Computed values

compound, symmetry, system, functional, remark, result
Cl on O's site in amorphous In-Zn oxide (In:Zn = 1:3), -, mean over sites, hybrid DFT (HSE06), "a learned potential made the glass; not checked against measurements; some of the neutral vacancies are shallow in r2SCAN, and may ionise in a larger cell", "Fermi level, counted upwards from the conduction band minimum, at which the ion takes two electrons and parts into a neutral O vacancy and a distant ion (charge +1) 0.80 eV"
amorphous ternary oxide containing indium and gallium in a mole ratio of 2 to 1, -, "O atom (of a hydroxyl; neighbours Ga at 1.91 Å (which has 5 O), Ga at 2.08 Å (5 O), In at 2.52 Å (6 O); H at 0.978 Å; 0.98 Å from the defect) at interstitial H (charge +1; as a hydroxyl; nearest metals Ga at 2.4 Å, In at 2.4 Å, Ga at 2.6 Å, Ga at 2.6 Å and In at 2.8 Å), 1 eV broadening, energy scale calibrated to ZnO's measured peak", r²SCAN with a full core hole, not checked against measurements; a learned potential made the glass; includes a lasting rearrangement of the glass, "O K-edge XAS peak cross-section (1st of 2 peaks) 1.34 Mb; σ_peak (O K-edge, 2nd of 2 peaks) 1.19 Mb"
"acac loss from adsorbed Ir(CH₂CH)(acac), giving Ir(CH₂CH)* + acac*, on Ir(100)", -, acac: acetylacetonate, RPBE//rev-vdW-DF2, this method puts whole depositions too far uphill, ΔE of reaction with adsorbates at infinite separation -0.09 eV
amorphous In2O3, -, "In atom (with a share of the trapped electrons; neighbours O at 2.09, 2.14, 2.14 and 2.28 Å; nearest metal In at 3.08 Å; 1.81 Å from the defect) at an O vacancy with one H 3.8 Å away (charge -1; as H on metal; the missing O was bonded to 3 In; the metals nearest to the vacant site are In at 1.8 Å, In at 1.9 Å, In at 2.2 Å, In at 3.5 Å and In at 3.5 Å)", r²SCAN ΔSCF, "not checked against measurements; a learned potential made the glass; it may ionize in a larger cell; metals trap two of the electrons, and in HSE06 such forms are almost never as stable as charge +1; without the cell's charged background, about 0.2 eV higher per unit of positive charge", indium 3d core-level binding energy minus its mean value in the film without defects -0.21 eV
reaction CH3* → CH2* + H* on Si-terminated tetragonal WSi2(112) precovered with 4.8 CH3 per nm², -, 1.24 nm² cell, harmonic transition-state theory on optB88-vdW//rev-vdW-DF2, the same calculation in rev-vdW-DF2 missed its lab check on clean surfaces' barriers; the surface itself rearranges, "lg(k_fwd/s⁻¹) at 200 °C 8.1; lg(k_fwd/s⁻¹) at 300 °C 8.9; lg(k_fwd/s⁻¹) at 400 °C 9.5; log10 of the site-normalized backward rate constant in s⁻¹ at unit coverages, 300 °C 6.1"
"thermal ALD of HfSi on Si-terminated HfSi(210) (axes b < c < a) from Hf(CH3)2Cp2, then Si2Cl6, then H2", -, "doses: 10 Pa for 2 s then 100 Pa for 10 s then 100 Pa for 10 s, with 5 s purges", a mean-field microkinetic model on r²SCAN+rVV10//rev-vdW-DF2 (worse than guessing on published processes), "this model missed its lab check; the model has no sink for the precursor's carbon, so any that stays limits growth; some by-products' volatility is assumed; no growth of HfSi, with solid HfC favoured; that may be false, as this functional puts deposition too far uphill", net per-cycle Hf growth at 400 °C 0.00 atoms/nm²; net per-cycle Si growth at 400 °C 0.00 atoms/nm²
"vacancy-compensated Si-doped Al₀.₇₅Sc₀.₂₅N in the layered hexagonal phase, kept flat, with 6.25% Si and 2.08% vacancies per cation site", -, "clamped to the wurtzite phase's (0001) plane at +2% biaxial strain, one quasi-random Al32Sc12Si3N48 cell", r²SCAN+rVV10, not checked against measurements, lattice parameter a 3.277 Å; c 4.392 Å
"Pd (isolated adatom) on HfO₂ (monoclinic, bare (-111) face)", -, -, transition-state theory on PBEsol with r²SCAN+rVV10's prefactor, the same calculation in r2SCAN+rVV10 missed its lab check on barriers, Γ_hop per path in the easiest direction at 25 °C 42 s⁻¹; Γ_hop per path in the easiest direction at 100 °C 6600 s⁻¹; Γ_hop per path in the easiest direction at 250 °C 2.1e+06 s⁻¹; Γ_hop per path in the easiest direction at 400 °C 5.2e+07 s⁻¹
dissociation SiH₃CH₃* → SiH₂CH₃* + H* on the mixed Ru/Si-terminated RuSi(110) surface (CsCl structure) precovered with 3.1 PF₃ per nm², -, 0.97 nm² cell, harmonic transition-state theory on rev-vdW-DF2, this method missed its lab check on clean surfaces' barriers, "log10 of the site-normalized backward rate constant in s⁻¹ at unit coverages, 300 °C 9.5; log10 γ (reaction probability per gas-phase collision with the surface, no blocking by the layer, 300 °C) 0.0"
amorphous In-Ga-Zn oxide (In:Ga:Zn = 10:1:1), -, "Ga atom (neighbours O at 1.80, 1.83 and 1.86 Å; H at 1.59 Å; nearest metal Ga at 3.03 Å; 1.59 Å from the defect) at an O vacancy holding two H (charge 0; as two H on metals; the missing O was bonded to 2 Ga and 1 Zn; nearest metals Ga at 1.6 Å, Ga at 2.1 Å, Zn at 2.1 Å, Ga at 3.2 Å and In at 3.5 Å)", HSE06 ΔSCF on r²SCAN geometries, not checked against measurements; a learned potential made the glass; includes a lasting rearrangement of the glass, gallium 2p core-level binding energy minus its mean value in the film without defects -0.17 eV
magnesium aluminium oxide (MgAl₂O₄), Fd-3m, "(311) face, spinel structure, 14.6 Å slab, relaxed in the 1×1 cell, a cut that shares one atomic plane's atoms between the two sides, with O outermost on both sides, on one of the slab's two faces, for the O atom 1.13 Å below the outermost atom", DFT (r2SCAN), may depend on the slab's thickness, outward displacement from the ideal bulk position -0.11 Å; lateral atomic relaxation from the bulk-truncated position 0.32 Å; partial charge from Bader analysis -1.66 e; nearest O–Al separation 1.79 Å
molybdenite (moly disulfide), P6₃/mmc, "N-F pair (NS–FS), 2H polytype, at the measured lattice, charge -1, Cs symmetry, local vibrational mode: the 5th highest of 5, in a phonon gap", DFT (r2SCAN), "its lab check passed, but had no case like this", harmonic vibrational wavenumber 255 cm⁻¹
the reaction NbI5* → NbI4* + I* on Si-terminated NbSi2(10-12) precovered with 7.8 Cl per nm², -, 1.53 nm² cell, rev-vdW-DF2, "this method missed its lab check on clean surfaces' barriers; the layer has a lower arrangement that the search missed; the surface itself rearranges; counts from the reactant's rearranged layer; the top may be too high, as its layer is in a higher form than the reactant's; any barrier to entering the layer is left out; no saddle, as the path falls straight to the products", peak energy of the proposed reaction pathway with respect to the gaseous reactant -0.48 eV
complex of InClF₂ with SiF(CH₃)₃ formed when InF₃ and SiCl(CH₃)₃ exchange ligands in the gas phase, -, singlet, ωB97X-D3(BJ), -, length of the In–F bond that is cleaved in the reaction 2.23 Å; In-F MBO (bond broken on reaction) 0.23; length of the Si–Cl bond that is cleaved in the reaction 5.17 Å; Si-Cl MBO (bond broken on reaction) 0.00; separation of the indium and chlorine atoms between which the reaction forms a bond 2.28 Å; In-Cl Mayer bond order (bond formed by the reaction) 1.04
GaN(0001) surface with Cl at three-quarter coverage with respect to the top Ga layer, -, "one impact of a neutral 50 eV Ar atom, incident along the normal, aimed at a point 0.1 Å from the highest atom, which is Cl, on a line that passes 0.13 Å from Cl 2.1 Å above the top and 0.40 Å from Ga at the top, slab at 0 K", RPBE on r²SCAN geometries, "not checked against measurements; one trajectory, not a mean", reaction energy for initial slab + free projectile → relaxed slab + outgoing species at rest 2.81 eV
interstitial-type O defect near the interface of an orthorhombic Hf₀.₅Zr₀.₅O₂(100) layer on non-crystalline SiO₂, -, "0.4 Å into the orthorhombic Hf0.5Zr0.5O2 from interface 1, bonded to 1 Hf + 2 O at charge +2, bonded to 1 Hf + 1 Si + 1 Zr at charge -2", TASK, one site in one model; the defect moves or rebonds away from this site; its depth differs with its charge; the same calculation in HSE06 missed its lab check, effective correlation energy U for defect charge q = +1 0.67 eV; effective correlation energy U for defect charge q = 0 0.89 eV
"V_O plus 2 N replacing 2 neighboring O, near the a-Al₂O₃/a-SiO₂ heterointerface", -, 0.6 Å into the amorphous Al2O3 from interface 1, DFT (r2SCAN), one site in one model; the glass itself may hold the carrier; includes a wider rearrangement of the stack; the same calculation in HSE06 missed its lab check, (-1/-2) charge transition level above the VBM of amorphous Al₂O₃ 4.36 eV
amorphous In-Ga-Zn-O (In:Ga:Zn = 4:1:1), -, "O atom (neighbours In at 2.09 Å (which has 4 O), In at 2.17 Å (6 O), In at 2.19 Å (5 O), In at 2.27 Å (6 O)), defect-free, quenched sample 7, 1 eV broadening, energy scale calibrated to ZnO's measured peak", r²SCAN with a full core hole, not checked against measurements; a learned potential made the glass, "O K-edge XAS peak cross-section (1st of 3 peaks) 1.03 Mb; σ_peak (O K-edge, 2nd of 3 peaks) 0.76 Mb; O K-edge XAS peak height (absolute cross section, 3rd of 3 peaks) 0.74 Mb"
bare (010)-oriented β-Ga₂O₃ surface, -, "Cl atom (bonded to Ga of the surface; accepting an H bond from O) of reacted HCl (split into Cl (on Ga) and H (on O)), coverage 0.73 per nm²", r²SCAN ΔSCF on r²SCAN+rVV10 geometries, "its lab check passed, but had no case like this; the surface is metastable, as it has a lower form; other products may be lower", BE(Cl 2p3/2) relative to E_vac of the surface prior to adsorption (single-line experimental calibration) 204.61 eV
GaAl3P4, P-43m, "B on P's site, an ordered alloy", DD-RSH-CAM, -, minimum B–Ga interatomic distance in charge state -2 2.06 Å; off-center displacement of B (charge state -2) 0.01 Å
reaction in which H₂O₂ oxidizes the Si-Si bond of the silicon model cluster SiH₂(SiH₃)-SiH₃ in water, -, "2 further explicit waters, etchant at 1 mol/L, multistep oxidation", ωB97M-V/C-PCM//B3LYP-D4, this method missed its lab check; the change with temperature is unreliable, common logarithm of the transition-state theory (TST) rate per bond per second in 1 molar etchant at 80 °C -7.4
β-ZrF₄(100) with one added ZrF₄ unit, -, "reaction ZrBr3* + F* + SiBr4(g) → ZrBr4* + SiFBr3(g) at the added Zr atom (originally bonded to 6 F), 1.54 nm² cell", RPBE//r²SCAN+rVV10, not checked against measurements; a state may be metastable, ΔE of ligand uptake -0.39 eV
reaction (CH₃)₃CNH₂* → CH₃C(CH₂)(CH₃)NH₂* + H* on Ru(0001) precovered with 1.3 hfac per nm², -, "1.59 nm² cell, hfac: hexafluoroacetylacetonate", harmonic transition-state theory on r²SCAN+rVV10//rev-vdW-DF2, "the same calculation in rev-vdW-DF2 missed its lab check on clean surfaces' barriers; any barrier to entering the layer is left out; may be too fast, as any rise to the separated fragments isn't counted", "log10 γ (reaction probability per gas-phase collision with the surface, no blocking by the layer, 300 °C) 0.0"
adsorbate-free TiN(100), -, "reaction CoCp(CO)2 → Co(C5H5)(CO)* + CO* (dissociative adsorption), 1.16 nm² cell", transition-state theory on r²SCAN+rVV10, this method missed its lab check on barriers; its electronic state is in doubt, log10(k/s⁻¹) from the adsorbed state at 100 °C 9.0; log10(k/s⁻¹) from the adsorbed state at 200 °C 9.9; log10(k/s⁻¹) from the adsorbed state at 300 °C 10.5; log10(k/s⁻¹) from the adsorbed state at 400 °C 11.0
bare Mo(110), -, "band of the symmetric Mo-N stretch of NH bonded to C and two Mo (mixed with the skeletal bend at C bonded to two C, Mo and N; one mode per cell) at the reacting site after the step aniline → NHPh* + H* (aniline dissociates at a bond to H), 1.1 nm² cell", r²SCAN+rVV10, the product may have lower forms, d_avg of the bonds involved in the stretching mode 2.234 Å; Cartesian force constant of the bonded pair projected onto the bond axis 5.7 eV/Å²; relative contribution of the named vibration to the band 52 %
short-circuited Mo(110)/Hf₀.₅Zr₀.₅O₂(001)/Mo(110) capacitor with a polar Pca2_1 film, -, "8 cation planes thick, ordered alloy, bcc Mo strained to fit the film, abrupt single-domain model, polarization counted from cubic fluorite, polarized from bottom to top, with one added O atom in the bottom electrode, one per 79 Å², neutral cell", RPBE on r²SCAN+rVV10 geometries, not checked against measurements, "formation energy of the added O, relative to O₂ at 0 K, uncorrected -1.17 eV"
gaseous Co(SiH3)(CO), -, name: carbonyl(silyl)cobalt, B2GP-PLYP-D3(BJ)//ωB97X-D3(BJ), not checked against measurements, adiabatic ionization energy (rearranged cation) 7.70 eV
zinc-blende GaAs, F-43m, "S on As's site next to a vacancy of Ga, charge 0, spin 1, about Cs symmetry, nucleus: Ga with 4 As at 2.46 to 2.48 Å, 4.5 Å from the atom with the most spin, mean of 2 alike", hybrid DFT (HSE06), the ground state is unsure; the isotropic part lacks core polarization, "⁶⁹Ga isotropic hyperfine coupling 15.2 MHz; b(⁶⁹Ga) (axial hf term, A∥ = a + 2b) 5.04 MHz"
zinc blende gallium monophosphide, -, Ba-for-Ga substitution (BaGa), r²SCAN with HSE06 band edges, not converged with the cell's size; this method missed its lab check, E(+1/0) - E_VBM 0.44 eV; E_CBM - E(+1/0) 1.82 eV
amorphous In-Ga-Zn-O (In:Ga:Zn = 1:3:2), -, "O atom (bonded to 2 Ga and 1 Zn; 3.36 Å from the defect) at an O vacancy (charge 0; the missing O was bonded to 1 In, 2 Ga and 1 Zn; nearest metals In at 1.6 Å, Ga at 2.0 Å, Zn at 2.1 Å, Ga at 2.2 Å and Zn at 3.6 Å)", DFT (r2SCAN), not checked against measurements; a learned potential made the glass; with the core hole its sign may differ, "O 1s XPS binding energy shift (initial-state approximation) referenced to the mean of all O sites in the defect-free film -0.02 eV; O 1s binding energy shift in the initial-state approximation, relative to the same atom without the defect 0.13 eV"
vanadium(III) nitride (VN), P-6m2, "Sn dissolved, rich limits set by the pure elements or spontaneous vacancies, ignoring other compounds", PBEsol on r²SCAN geometries, not checked against measurements, "equilibrium Ea for interstitial diffusion from the ground-state site, V-rich 11.19 eV; equilibrium Ea for interstitial diffusion from the ground-state site, N-rich 13.95 eV"
a shorted capacitor of wurtzite Al0.67Sc0.33N (0001) between Ir-ended IrAl(001) electrodes, -, "8 cation planes thick, ordered alloy with zigzag chains of the rarer cation, CsCl-type IrAl strained to fit the film, abrupt single-domain model, polarized from bottom to top, with one N moved from the film's outermost layer into the electrode at the top interface, one per 83 Å², neutral cell, planes counted from the interface that the polarization points away from", r²SCAN+rVV10, not checked against measurements; the electrode is strained by up to 5.7%, out-of-plane polar cation–anion displacement in cation layer 7 0.48 Å; out-of-plane polar cation–anion displacement in cation layer 8 0.62 Å